First-principles data

Formula	Symmetry	System	Functional	Remark	Result	measured
(112̄0)-oriented Co₃NiCu₂ surface	P6̄m2	7.4 Å film	PET-OMat-S (machine-learned potential)	-	surface energy 2.22 J/m²	-
barium uranate (BaUO₄)	Pbcm	strontium incorporated on the barium sublattice (Sr_Ba), 1 in 4	SevenNet-0 (machine-learned potential)	-	substitution energy 0.16 eV	-
Pb₆Se₂SBr₆	C2/m	-	LDA	doubtful: it includes the strain energy of another functional's geometry	energy of formation -0.90 eV per atom	-
YGaN₂	P3m1	-	PBEsol	without LO-TO splitting	top optical phonon 630 cm⁻¹	-
Ba₃Sr₃As₄P₂	P6̄2m	neutral copper interstitial (Cuᵢ), 36-atom cell, from the pure elements	r²SCAN	-	defect formation energy 1.87 eV	-
HfZr₂S₆	P3̄1m	atomically thin sheet, 2 layers	HSEsol	-	ionization potential 7.04 eV	-
trirutile-type MgBi₂O₆	-	-	mTASK	-	theoretical widest gap near the Fermi level 3.011 eV; theoretical gap between filled and empty levels 0.705 eV	optical gap = 1.8 eV (diffuse reflectance)
SrCa₃Au₈Al₄	Imm2	-	r²SCAN	-	volume 21.7 Å³ per atom	-
Ca₃Ir₂Ga	R3̄c	-	r²SCAN	-	lattice constant a 8.383 Å; lattice constant c 14.55 Å	-
Sr₅V₄O₁₅	P3̄m1	-	r2SCANh	-	theoretical band gap 2.46 eV	-
(110)-oriented RhPt₅ surface	P4/mmm	5.8 Å film	HSE06	-	density of states within about 0.2 eV of the Fermi level 0.956 states/eV per atom	-
TiRh₇	Fm3̄m	-	r²SCAN	-	density of states within about 0.4 eV of the Fermi level 0.952 states/eV per atom	-
Sc₇Ge₂Te₂	Imm2	-	r²SCAN	-	density of states within about 0.4 eV of the Fermi level 0.883 states/eV per atom	-
FeRh6Pt	P4/mmm	Au substituting for Fe, 1 in 4	r²SCAN	-	density of states within about 0.4 eV of the Fermi level 1.256 states/eV per atom; spin polarisation near the Fermi level 2.38 %; net spin moment of the cell 4.999 μB; largest spin moment on one atom 3.409 μB	-
HfNbPtS6	P3m1	-	rVV10	-	density of states within about 0.4 eV of the Fermi level 0.267 states/eV per atom	-
HfRh₆SiP₃	P6̄	neutral phosphorus-site vacancy (V_P), 33-atom cell, from the pure elements	PBEsol	-	defect formation energy 3.04 eV	-